HSE06 on r2SCAN geometries run on a-InGaZnO (In:Ga:Zn = 1:3:2), O atom (bonded to 1 In, 1 Ga and 2 Zn; to 1 In, 1 Ga and 1 Zn without the defect; 2.80 Å from the defect) at interstitial H (charge -1; as H on metal; nearest metals Zn at 1.6 Å, Ga at 1.8 Å, Zn at 2.8 Å, Zn at 2.9 Å and Ga at 2.9 Å) (remark: such values missed their lab check; a learned potential made the glass; usually not the lowest form at this charge) finished: nuclear quadrupole coupling constant C_Q of ¹⁷O = -2.40 MHz
r2SCAN run on glassy InGaZnO₄, O atom (bonded to 1 In, 1 Ga and 2 Zn; to 1 In, 2 Ga and 1 Zn without the defect; 2.18 Å from the defect) at an O vacancy holding one H (charge +1; as H on metal; the missing O was bonded to 1 In, 1 Ga and 2 Zn; nearest metals Ga at 1.9 Å, Zn at 2.3 Å, Zn at 2.4 Å, In at 2.5 Å and Zn at 3.2 Å) (remark: such values missed their lab check; a learned potential made the glass) finished: nuclear quadrupole coupling constant C_Q of ¹⁷O = 3.30 MHz, asymmetry parameter of the nuclear quadrupole interaction = 0.45
LAK on r2SCAN geometries run on a-InGaZnO (In:Ga:Zn = 2:1:1), O atom (bonded to 2 In and 1 Ga; 2.68 Å from the defect) at an O vacancy (charge 0; the missing O was bonded to 1 In, 1 Ga and 2 Zn; nearest metals In at 1.5 Å, Ga at 1.8 Å, Zn at 1.8 Å, Zn at 2.8 Å and Ga at 3.7 Å) (remark: such values missed their lab check; a learned potential made the glass) finished: nuclear quadrupole coupling constant C_Q of ¹⁷O = 3.67 MHz
r2SCAN run on amorphous In-Zn oxide (In:Zn = 1:1), O atom (bonded to 3 In and 1 Zn; 3.03 Å from the defect) at an O vacancy holding one H (charge -1; as H on metal; the missing O was bonded to 3 In and 1 Zn; nearest metals In at 1.7 Å, In at 2.3 Å, In at 2.5 Å, In at 2.5 Å and Zn at 3.5 Å) (remark: such values missed their lab check; a learned potential made the glass; it may ionize in a larger cell; metals trap two of the electrons, and in HSE06 such forms are almost never as stable as charge +1) finished: nuclear quadrupole coupling constant C_Q of ¹⁷O = 4.10 MHz, asymmetry parameter of the nuclear quadrupole interaction = 0.70
LAK on r2SCAN geometries run on amorphous In-Ga-Zn oxide (In:Ga:Zn = 4:2:3), O atom (bonded to 3 In; to 4 In without the defect; 1.98 Å from the defect) at an O vacancy holding two H (charge +2; as one H on metal and a hydroxyl; the missing O was bonded to 3 In and 1 Zn; nearest metals In at 2.0 Å, Zn at 2.1 Å, In at 2.3 Å, In at 2.7 Å and Ga at 3.1 Å) (remark: such values missed their lab check; a learned potential made the glass) finished: nuclear quadrupole coupling constant C_Q of ¹⁷O = -1.25 MHz
LAK on r2SCAN geometries run on amorphous Ga-Zn oxide (Ga:Zn = 2:1), O atom (bonded to 2 Ga and 1 Zn at 1.87 to 1.93 Å), defect-free, quenched sample 1 (remark: such values missed their lab check; a learned potential made the glass) finished: nuclear quadrupole coupling constant C_Q of ¹⁷O = 4.91 MHz
HSE06 on r2SCAN geometries run on amorphous In-Ga-Zn oxide (In:Ga:Zn = 3:1:1), O atom (bonded to 1 In, 1 Ga and 1 Zn; 3.25 Å from the defect) at interstitial H (charge +1; as a hydroxyl; nearest metals Zn at 2.4 Å, Zn at 2.4 Å, In at 2.6 Å, Zn at 2.8 Å and Zn at 2.9 Å) (remark: such values missed their lab check; a learned potential made the glass) finished: nuclear quadrupole coupling constant C_Q of ¹⁷O = 4.47 MHz
LAK on r2SCAN geometries run on amorphous ternary oxide containing indium and gallium in a mole ratio of 3 to 1, O atom (bonded to 4 In at 2.10 to 2.45 Å), defect-free, quenched sample 4 (remark: such values missed their lab check; a learned potential made the glass) finished: nuclear quadrupole coupling constant C_Q of ¹⁷O = 4.25 MHz
r2SCAN run on a-InGaZnO (In:Ga:Zn = 4:1:1), O atom (bonded to 3 In and 1 Ga; 3.22 Å from the defect) at an O vacancy (charge 0; the missing O was bonded to 3 In and 1 Zn; nearest metals In at 1.7 Å, In at 2.1 Å, Zn at 2.3 Å, In at 2.4 Å and Zn at 3.3 Å) (remark: such values missed their lab check; a learned potential made the glass; it may ionize in a larger cell) finished: nuclear quadrupole coupling constant C_Q of ¹⁷O = 1.88 MHz, asymmetry parameter of the nuclear quadrupole interaction = 0.17
HSE06 on r2SCAN geometries run on a-InGaZnO (In:Ga:Zn = 1:1:2), O atom (bonded to 2 In and 2 Zn; 2.87 Å from the defect) at an O vacancy holding one H (charge +1; as H on metal; the missing O was bonded to 1 In, 1 Ga and 2 Zn; nearest metals Zn at 1.9 Å, Ga at 1.9 Å, In at 2.2 Å, Zn at 2.4 Å and In at 3.4 Å) (remark: such values missed their lab check; a learned potential made the glass) finished: nuclear quadrupole coupling constant C_Q of ¹⁷O = -2.82 MHz
r2SCAN run on a-InGaZnO (In:Ga:Zn = 2:2:1), O atom (bonded to 1 In, 1 Ga and 2 Zn; 3.45 Å from the defect) at interstitial H (charge -1; as a hydroxyl; nearest metals Zn at 2.3 Å, Ga at 2.4 Å, Ga at 2.4 Å, In at 2.8 Å and In at 2.9 Å) (remark: such values missed their lab check; a learned potential made the glass; it may ionize in a larger cell; metals trap two of the electrons, and in HSE06 such forms are almost never as stable as charge +1) finished: nuclear quadrupole coupling constant C_Q of ¹⁷O = 1.64 MHz, asymmetry parameter of the nuclear quadrupole interaction = 0.72
HSE06 on r2SCAN geometries run on glassy Ga₂O₃, O atom (bonded to 4 Ga; 3.01 Å from the defect) at interstitial H (charge -1; as H on metal; nearest metals Ga at 1.5 Å, Ga at 2.7 Å, Ga at 2.9 Å, Ga at 3.1 Å and Ga at 3.4 Å) (remark: such values missed their lab check; a learned potential made the glass; usually not the lowest form at this charge) finished: nuclear quadrupole coupling constant C_Q of ¹⁷O = -2.05 MHz
r2SCAN run on amorphous ternary oxide containing indium and zinc in a mole ratio of 1 to 3, O atom (bonded to 1 In and 3 Zn; 3.36 Å from the defect) at an O vacancy holding two H (charge +2; as one H on metal and a hydroxyl; the missing O was bonded to 1 In and 3 Zn; nearest metals Zn at 1.9 Å, Zn at 1.9 Å, In at 2.4 Å, Zn at 2.5 Å and Zn at 3.0 Å) (remark: such values missed their lab check; a learned potential made the glass) finished: nuclear quadrupole coupling constant C_Q of ¹⁷O = -1.34 MHz, asymmetry parameter of the nuclear quadrupole interaction = 0.35
HSE06 on r2SCAN geometries run on a-InGaZnO (In:Ga:Zn = 1:1:4), O atom (bonded to 3 In and 1 Zn; 3.87 Å from the defect) at interstitial H (charge -1; as H on metal; nearest metals In at 1.8 Å, Ga at 2.4 Å, Zn at 2.6 Å, Zn at 2.7 Å and Ga at 3.3 Å) (remark: such values missed their lab check; a learned potential made the glass; usually not the lowest form at this charge) finished: nuclear quadrupole coupling constant C_Q of ¹⁷O = 2.40 MHz
HSE06 on r2SCAN geometries run on amorphous ternary oxide containing gallium and zinc in a mole ratio of 1 to 2, O atom (bonded to 1 Ga and 3 Zn; 2.89 Å from the defect) at interstitial H (charge -1; as H on metal; nearest metals Zn at 1.7 Å, Zn at 1.7 Å, Zn at 2.8 Å, Ga at 2.8 Å and Zn at 3.1 Å) (remark: such values missed their lab check; a learned potential made the glass; usually not the lowest form at this charge) finished: nuclear quadrupole coupling constant C_Q of ¹⁷O = 3.53 MHz
LAK on r2SCAN geometries run on a-InGaZnO (In:Ga:Zn = 10:1:1), O atom (bonded to 4 In at 2.17 to 2.27 Å), defect-free, quenched sample 4 (remark: such values missed their lab check; a learned potential made the glass) finished: nuclear quadrupole coupling constant C_Q of ¹⁷O = 2.88 MHz
HSE06 on r2SCAN geometries run on amorphous In-Ga-Zn oxide (In:Ga:Zn = 2:3:1), O atom (bonded to 1 In, 2 Ga and 1 Zn; 2.49 Å from the defect) at an O vacancy holding one H (charge +1; as H on metal; the missing O was bonded to 1 In and 2 Ga; nearest metals Ga at 1.8 Å, In at 2.2 Å, Ga at 2.9 Å, Ga at 3.4 Å and Ga at 3.6 Å) (remark: such values missed their lab check; a learned potential made the glass; includes a lasting rearrangement of the glass) finished: nuclear quadrupole coupling constant C_Q of ¹⁷O = 2.84 MHz
r2SCAN with semicore states run on a-InGaZnO (In:Ga:Zn = 1:4:1), O atom (bonded to 2 In and 1 Ga at 1.83 to 2.13 Å), defect-free, quenched sample 2 (remark: such values missed their lab check; a learned potential made the glass; the sign means little, as η is near 1) finished: nuclear quadrupole coupling constant C_Q of ¹⁷O = -4.19 MHz
r2SCAN with semicore states run on amorphous In-Ga-Zn oxide (In:Ga:Zn = 5:1:6), O atom (bonded to 2 In and 1 Ga at 1.87 to 2.23 Å), defect-free, quenched sample 4 (remark: such values missed their lab check; a learned potential made the glass) finished: nuclear quadrupole coupling constant C_Q of ¹⁷O = 5.06 MHz